* reduced-density amorphous InGaZnO₄ (ρ = 5.53 g cm⁻³), In atom (bonded to 5 O; to 6 O without the defect; 3.66 Å from the defect) at an O vacancy holding two H (charge 0; as two H on metals; the missing O was bonded to 2 In and 2 Zn; nearest metals In at 2.0 Å, Zn at 2.2 Å, In at 2.3 Å, Zn at 2.5 Å and Zn at 3.5 Å): DFT (r2SCAN) (remark: such values missed their lab check, which had only other elements; a learned potential made the glass) ¹¹⁵In NMR quadrupolar coupling parameter C_Q -286 MHz, EFG asymmetry parameter η 0.84